Simulation summary

reaction Mo((CH3)3CN)2(N(CH3)2)2* → Mo((CH3)3CN)2(CH3NCH2)(N(CH3)2)* + H* on Mo(110) precovered with 9.1 H per nm², A = 1.75 nm² | harmonic transition-state theory on RPBE//rev-vdW-DF2 (remark: may be too fast, as any rise to the separated fragments isn't counted; the reactant is unbound in this method, so this means little) | log₁₀ of the forward rate constant k$_{f}$ (s⁻¹) at 200 °C: 9.4 | log₁₀ of the forward rate constant k$_{f}$ (s⁻¹) at 300 °C: 10.1 | log₁₀ of the forward rate constant k$_{f}$ (s⁻¹) at 400 °C: 10.5
reaction HCOOH* + O* → HCOO* + OH* on Ru(0001) precovered with 11.8 O per nm², A = 1.02 nm² | harmonic transition-state theory on rev-vdW-DF2 (remark: this method missed its lab check on clean surfaces' barriers) | base-10 logarithm of the per-site forward rate constant in s⁻¹ at 200 °C and unit coverages: 6.4 | base-10 logarithm of the per-site forward rate constant in s⁻¹ at 300 °C and unit coverages: 7.4 | base-10 logarithm of the per-site forward rate constant in s⁻¹ at 400 °C and unit coverages: 8.1 | log10 of the backward rate constant in site⁻¹ s⁻¹ at 300 °C and unit coverages: 7.5